Computed values

beta-silicon carbide, Pt_Si defect, charge state +2 by r²SCAN → onsite force constant Φii of the platinum atom along any direction 19.7 eV/Å²
rutile tin dioxide, Pt_Sn defect, charge-neutral by GGA-PBEsol → on-site spring constant k_min of platinum in the most compliant direction 36.3 eV/Å², on-site IFC of Pt (intermediate axis) 37.4 eV/Å², on-site force constant of Pt along the stiffest direction 49.9 eV/Å²
diamond cubic Si (Fd-3m), interstitial Pt, neutral by r²SCAN (remark: rough, as an atom is too loosely held to be harmonic) → on-site spring constant k_min of platinum in the most compliant direction 0.9 eV/Å², on-site IFC of Pt (intermediate axis) 11.4 eV/Å², on-site force constant of Pt along the stiffest direction 11.4 eV/Å²